Compound, Space group, Functional, ρ [g/cm3], Mean nearest-neighbor separation [angstrom], Lattice constant a [angstrom], Lattice parameter c [angstrom], Mean bond length between the Ti site and its 15 nearest neighbours [angstrom]
Ti2Au, "I4/mcm, #140", r²SCAN, 9.212, 2.659, 6.368, 5.205, 3.111